Calculated properties

At the DFT (r2SCAN) level, CuNaO2 [C2/m, monoclinic] shows a static εr of 8.0.

At the r2SCAN+rVV10 level, SnIn2Te [I-42d, tetragonal] shows an averaged In self-IFC of 97 N/m, an averaged Sn self-IFC of 134 N/m and an averaged Te self-IFC of 84 N/m.

At the HSE06 + SOC level, holes in the valence band of Au2ZnF8 [P2_1/c, monoclinic] (remark: The holes are so heavy that they may hop rather than move in bands, which the calculation assumes) shows a Seebeck coefficient (1e+18 cm⁻³ doping, 600 K) of 841 μV/K, a Seebeck coefficient (1e+19 cm⁻³ doping, 600 K) of 643 μV/K, a Seebeck coefficient (1e+20 cm⁻³ doping, 600 K) of 444 μV/K and a Seebeck coefficient (1e+21 cm⁻³ doping, 600 K) of 245 μV/K.

At the r2SCAN+U level, CaCu3Co4O12 [Im-3] shows a Ca phonon band center of 202 cm-1, a Cu phonon band center of 280 cm-1, a Co phonon band center of 322 cm-1 and an O phonon band center of 487 cm-1.

At the r2SCAN+U level, Bi2NiZrO6 [P21/c] shows an averaged Bi self-IFC of 173 N/m, an averaged Ni self-IFC of 154 N/m, an averaged Zr self-IFC of 312 N/m and an averaged O self-IFC of 141 N/m.

According to r2SCAN+rVV10, C4H6CuO6 [P2_1/c, monoclinic] has a u_rms(Cu) along a at 298 K of 0.126 Å, a root mean square displacement (RMSD) of Cu along the crystallographic b axis at 298 K of 0.147 Å, an rms vibrational amplitude of copper in the c direction at 298 K of 0.130 Å, a u_rms(H) along a at 298 K of 0.200 Å, a root mean square displacement (RMSD) of H along the crystallographic b axis at 298 K of 0.221 Å and an rms vibrational amplitude of hydrogen in the c direction at 298 K of 0.206 Å.

At the r2SCAN + SOC level, holes in the valence band of HoN [Fm-3m, cubic] (remark: The undoped crystal's own electrons and holes change the coefficient by 10 μV/K or more up to 10¹⁹ per cm³ at 600 K and up to 10²⁰ at 900 K, and the second set's often at heavier doping and lower temperature too. Those values, of which some even have their sign reversed, hang on the gap, and on giving electrons and holes the same relaxation time. r2SCAN usually makes a gap too narrow. In the DFT code and without spin-orbit coupling, HSE06 gives these bands a gap of 0.89 eV) shows a Seebeck coefficient (1e+18 cm⁻³ doping, 300 K) of 468 μV/K, a Seebeck coefficient (1e+19 cm⁻³ doping, 300 K) of 275 μV/K, a Seebeck coefficient (1e+20 cm⁻³ doping, 300 K) of 118 μV/K and a Seebeck coefficient (1e+21 cm⁻³ doping, 300 K) of 50 μV/K.

At the HSE06 + SOC level, n-type conduction in GaCsHP3O10 [C2, monoclinic] shows a maximum S²σ/τ at 300 K of 2.9 ×10¹⁰ W/(m K² s), a maximum S²σ/τ at 600 K of 8.0 ×10¹⁰ W/(m K² s) and a maximum S²σ/τ at 900 K of 14 ×10¹⁰ W/(m K² s).